DFT results

trigonal NaBa3Ta2O9 (space group #164), applied [1-100]–[11-20] shear of +5.4%
functional: DFT (r2SCAN)
average nearest-neighbor distance: 2.156 Å
shortest Na nearest-neighbour distance: 2.218 Å
longest Na–X distance (X = first-shell neighbor): 2.325 Å

Cr2Cu2SbS6 (space group C2/m), spins 120° spiral
functional: DFT (PBEsol)
average nearest-neighbor distance: 2.232 Å

monoclinic AlTeS (space group #14), same cell size and shape as InTeS
functional: DFT (r2SCAN)
average nearest-neighbor distance: 2.469 Å
avg. NN distance at the Al site (5 neighbors): 2.620 Å

tetragonal Sr2LaRuO6 (space group #123), same cell size and shape as Sr2ScRuO6
functional: DFT (r2SCAN)
average nearest-neighbor distance: 2.088 Å
avg. NN distance at the La site (6 neighbors): 2.052 Å